{"formula": "ordered CuIn0.5Al0.5Se2", "sg": "I-4", "xc": "r²SCAN", "incompressibility [GPa]": 66}
{"formula": "CdGeN2", "sg": "Pna21", "xc": "r²SCAN", "incompressibility [GPa]": 163}